First-principles data

Compound; Space group; Case; Theory; Remark; Result; experiment
gallium nitride; -; -; the study of doping limits (r2SCAN+rVV10, against HSE06's band edges); -; "n-type doping limit below the CBM -1.21 eV; lowest Fermi level attainable by p-type doping, referenced to the VBM 0.03 eV; higher of the two doping limits, each measured into the gap from its band edge 0.03 eV"; -
VNi2Ir; I4/mmm; -; DFT (r2SCAN); -; "crystallographic density D_x 12.46 g/cm3; decomposition energy ΔE_d (compound minus competing phases) 49 meV/atom; cohesive energy of the solid 5.56 eV atom⁻¹; electronic density of states at the Fermi level N(E_F) 0.95 per eV per atom"; -
tetragonal AuLa4; I4/m, tetragonal; -; DFT-PBEsol; -; mean energy for a set of vacant lattice sites 1.25 eV; -
orthorhombic La2N3Ti; Immm, orthorhombic; -; DFT (r2SCAN); -; theoretical energy band gap 0.37 eV; -
G-phase Al12Mn; -; (321) face; DFT (r2SCAN); -; surface energy σ 1.26 J/m²; -
tetragonal AlCu3Se4; I-42m, tetragonal; (102) face; DFT (r2SCAN); -; surface energy σ 0.49 J/m²; -
Mn2Ir; Cmcm; double counting: fixed, kelvin: 600; r2SCAN+DMFT at 600 K with a fixed double counting; -; percentage of magnetic-ion-derived states at the poorer edge of the DMFT gap E_g, reported as 0 if E_g is zero or set by a wide band 0.00 %; -
orthorhombic rubidium ferrate; Pnma, orthorhombic; -; DFT (r2SCAN); -; bulk elastic modulus 29 GPa; -
rhombohedral Li6Ni7; R-3m, rhombohedral; -; DFT (r2SCAN); -; theoretical energy band gap 0.00 eV; -
triclinic Li7Mn16O32; P1, triclinic; -; r2SCAN+U; -; "modulus of rigidity (G) 66 GPa; Young modulus 168 GPa"; -
triclinic Na2Ni3O5; P-1, triclinic; -; r2SCAN+U; -; atomic volume 9.6 Å^3/atom; -
HfCuGe; I4/mmm; -; DFT (r2SCAN); -; atomic volume 15.9 Å^3/atom; -
orthorhombic Ag5InMg2; Pbam, orthorhombic; -; DFT (r2SCAN); -; "crystallographic density D_x 8.03 g/cm3; decomposition energy ΔE_d (compound minus competing phases) 12 meV/atom; cohesive energy of the solid 2.65 eV atom⁻¹; electronic density of states at the Fermi level N(E_F) 0.26 per eV per atom"; -
trigonal lithium strontium orthosilicate; P3121, trigonal; (10-14) face; band alignment in G0W0 (on r2SCAN's bands); -; "ionization energy (G0W0) 8.04 eV; depth of the G0W0 quasiparticle conduction band edge below the vacuum level 0.17 eV"; -
orthorhombic GaTa; Cmcm, orthorhombic; (150) face; DFT (r2SCAN); -; surface energy σ 2.12 J/m²; -
triclinic Ca4O11Ti4; P1, triclinic; (100) face; r2SCAN+rVV10; -; surface energy σ 1.30 J/m²; -
monoclinic Ga4Nb11; P2/m, monoclinic; -; DFT (r2SCAN); -; "crystallographic density D_x 8.38 g/cm3; decomposition energy ΔE_d (compound minus competing phases) 35 meV/atom; cohesive energy of the solid 5.74 eV atom⁻¹; electronic density of states at the Fermi level N(E_F) 0.74 per eV per atom"; -
trigonal lanthanum borogermanate; P31, trigonal; -; hybrid DFT (HSE06); -; "theoretical direct band gap 6.15 eV; crystallographic density D_x 5.16 g/cm3; decomposition energy ΔE_d (compound minus competing phases) -12 meV/atom"; -
rhombohedral Ba3O9W2; R-3c, rhombohedral; La substitutional on Ba; the study of a defect in HSE06 (with r2SCAN's lattice and size correction); -; "defect acceptor ionization energy E_A − E_V calculated with HSE06 4.05 eV; deepest defect level from the nearest band edge (HSE06) 1.03 eV; E_C − E_D for La (HSE06) 1.03 eV"; -
monoclinic In3S2Se2; C2/m, monoclinic; -; r2SCAN+rVV10; -; bulk elastic modulus 53 GPa; -
cubic Co23Hf6; Fm-3m, cubic; -; DFT (r2SCAN); -; "maximum on-site magnetic moment 2.15 μB; magnetisation μ_0M 1.05 T; absolute DOS spin polarization at E_F 29 %; energy of the lowest non-ferromagnetic order relative to the ferromagnetic state 53 meV per magnetic atom"; saturation moment per atom 0.523 μB (Th6Mn23 type)
orthorhombic Ba4Cu6Dy2NiO15; Cmmm, orthorhombic; (010) face; DFT (r2SCAN); -; surface energy σ 0.85 J/m²; -
Hf3Co2Au3; P-62m; (21-31) surface; DFT (r2SCAN); -; surface energy σ 1.92 J/m²; -
monoclinic Cd3O8Ta2; C2/c, monoclinic; -; an optimally tuned hybrid (PBE-based); -; "optimally tuned short-range exact-exchange fraction 23.4 %; spread of the Wannier function used for tuning 1.41 Å²"; -
orthorhombic Si4Ti5; Pnma, orthorhombic; isolated Rh solute atom; DFT (r2SCAN); -; "Rh solution enthalpy -1.11 eV; dissolution energy of rhodium at saturation 0.38 eV; change in crystal volume on incorporating a single rhodium impurity -5.7 Å³"; -
tetragonal Ca3N4U; I4/mmm, tetragonal; -; DFT (r2SCAN); -; atomic volume 14.7 Å^3/atom; -
hexagonal Mo3O8Zn2; P63mc, hexagonal; (10-12) face; r2SCAN+U+rVV10; may be polar; surface energy σ 1.65 J/m²; -
tetragonal AlFe47Ge16; I4/mmm, tetragonal; -; DFT (r2SCAN); -; "crystallographic density D_x 8.02 g/cm3; decomposition energy ΔE_d (compound minus competing phases) 9 meV/atom; cohesive energy of the solid 4.52 eV atom⁻¹; electronic density of states at the Fermi level N(E_F) 0.40 per eV per atom"; -
orthorhombic BiLiNa; Pmmn, orthorhombic; -; r2SCAN+rVV10; -; "crystallographic density D_x 5.39 g/cm3; decomposition energy ΔE_d (compound minus competing phases) 7 meV/atom; cohesive energy of the solid 2.29 eV atom⁻¹; electronic density of states at the Fermi level N(E_F) 0.19 per eV per atom"; -
cubic AgIn31P32; P-43m, cubic; -; r2SCAN+rVV10; -; formation energy from the elements -0.31 eV atom⁻¹; -
Al2SbP; I-42d; -; HSE06 with spin-orbit coupling; -; "bandgap calculated using HSE06 with SOC 1.70 eV; Δ_SO (HSE06+SOC) 0.414 eV; HSE06 spin-splitting energy ΔE at the VBM 0.000 meV; HSE06 k-linear spin-splitting coefficient at the VBM 0.12 eV Å; relative weight of the Rashba component in the HSE06 valence-band-edge spin texture 0.00 %; proportion of spin along one axis at the top of the valence band (HSE06 functional) 50 %"; -
hexagonal N3Ti4Zn; P63/mmc, hexagonal; (10-10) face; DFT (LDA); -; work function 3.46 eV; -